Simulation summary

SevenNet-l3i5 (machine-learned potential) run on CaBi2HfO6 (P-6m2) finished: ΔEf = -2.05 eV/atom